[one-shot HSE06 on r²SCAN+rVV10 orbitals and geometries] a free-standing (0001) film of 6 cation layers cut from hexagonal (P-3m1) La2O3, indexed on a 3.9 × 3.9 × 6.1 Å cell, 2×2 cell, bare, doped with 2 Sr for La and 1 O vacancy per 53 Å² cell, dopants in the outermost cation layer (remark: not checked against measurements): solution energy (taking up rock-salt SrO and giving off hexagonal La2O3) = 0.468 eV per Sr
[r²SCAN on r²SCAN+rVV10 geometries] Pca2_1 Hf₀.₅Zr₀.₅O₂ (010) slab in vacuum (6 cation layers), c the polar axis, planes alternately Hf and Zr, 2×1 in-plane supercell, bare, 1 Hf replaced by Sr and 1 missing O per 53 Å² cell, dopants in the middle layers (remark: not checked against measurements; includes a lasting rearrangement of the host; includes a rearrangement of a face): solution energy (taking up rock-salt SrO and giving off monoclinic HfO2) = -0.017 eV per Sr, magnitude of the change on doping in the vacuum-level step = 1.29 eV